Computed values

At the SG4 level, H2AlCl5 (P1) shows an average high-frequency dielectric constant of 2.336 and a n_∞ (orientational average) of 1.528. According to SG4, Li3TaSSe3 (R3m) has an average high-frequency dielectric constant of 3.272, a n_∞ (orientational average) of 1.809 and an optical birefringence (extraordinary minus ordinary) of -0.028. According to r²SCAN+D4, MgCdZn2O4 (P-42m) (remark: doubtful) has an average high-frequency dielectric constant of 4.200 and a n_∞ (orientational average) of 2.049. According to DFT-PBEsol, Mg2HgZnS4 (P3m1) (at 1 GPa) (remark: doubtful) has an average high-frequency dielectric constant of 5.704 and a n_∞ (orientational average) of 2.388. According to DFT (r2SCAN), KTl2InBr4 (P2/m) (-2.4% biaxial strain in the (100) plane) has an average high-frequency dielectric constant of 4.265 and a n_∞ (orientational average) of 2.065. At the DFT-PBEsol level, MgHgI2 (P63/mmc) shows an average high-frequency dielectric constant of 3.853, a n_∞ (orientational average) of 1.963 and an optical birefringence (extraordinary minus ordinary) of -0.161. At the DFT (r2SCAN) level, Ti3SnO8 (Immm) shows an average high-frequency dielectric constant of 6.091 and a n_∞ (orientational average) of 2.468. At the DFT (r2SCAN) level, Ca3MgPAsI2 (Pm) shows an average high-frequency dielectric constant of 5.555 and a n_∞ (orientational average) of 2.357. At the DFT-PBEsol level, Rb2HfBrI5 (I4mm) shows an average high-frequency dielectric constant of 4.323, a n_∞ (orientational average) of 2.079 and an optical birefringence (extraordinary minus ordinary) of -0.047. According to DFT-PBEsol, NaInSe2 (P-3m1) (-1% biaxial strain in the (0001) plane) (remark: doubtful) has an average high-frequency dielectric constant of 7.673 and a n_∞ (orientational average) of 2.770. According to DFT (LDA), Li2ClBr (P-4m2) (at 2 GPa) has an average high-frequency dielectric constant of 2.803, a n_∞ (orientational average) of 1.674 and an optical birefringence (extraordinary minus ordinary) of -0.002. At the DFT-PBEsol level, Au2CdSiSe2Te2 (C2) (remark: doubtful) shows an average high-frequency dielectric constant of 13.60 and a n_∞ (orientational average) of 3.687. According to DFT-PBEsol, MgZn3Hg2O6 (Pm) (remark: doubtful) has an average high-frequency dielectric constant of 6.899 and a n_∞ (orientational average) of 2.627. According to DFT-PBEsol, Zn2TeSe (Cm) (remark: doubtful) has an average high-frequency dielectric constant of 6.935 and a n_∞ (orientational average) of 2.634. At the r²SCAN+D3(BJ)-ATM level, K3BAsP (Cc) shows an average high-frequency dielectric constant of 4.187 and a n_∞ (orientational average) of 2.046. At the DFT-PBEsol level, CdSnO3 (R-3c) (remark: doubtful) shows an average high-frequency dielectric constant of 5.333 and a n_∞ (orientational average) of 2.309. At the r²SCAN+D3(BJ) level, Na2CdSnSe4 (I-4) shows an average high-frequency dielectric constant of 4.807 and a n_∞ (orientational average) of 2.192. According to DFT (LDA), K2TeO4 (I4/mmm) has an average high-frequency dielectric constant of 3.531, a n_∞ (orientational average) of 1.879 and an optical birefringence (extraordinary minus ordinary) of -0.152. According to DFT (r2SCAN), NaGaIn2I6 (R-3) (remark: doubtful) has an average high-frequency dielectric constant of 5.394 and a n_∞ (orientational average) of 2.322. According to DFT-PBEsol, Ca2Ge2Te3Se (Pm) has an average high-frequency dielectric constant of 13.00 and a n_∞ (orientational average) of 3.605. At the DFT-PBEsol level, KAgCdS2 (P2/c) shows an average high-frequency dielectric constant of 5.020 and a n_∞ (orientational average) of 2.241. At the DFT-PBEsol level, RbCdIrI2Br2Cl2 (P1) shows an average high-frequency dielectric constant of 3.984 and a n_∞ (orientational average) of 1.996. According to DFT (r2SCAN), cubic perovskite CsYbCl3 (Pm-3m) (+2.4% uniaxial strain along [110]) (remark: doubtful) has an average high-frequency dielectric constant of 3.084 and a n_∞ (orientational average) of 1.756. According to DFT-PBEsol, MgGeZn2S2O2 (Pmm2) has an average high-frequency dielectric constant of 5.052 and a n_∞ (orientational average) of 2.248.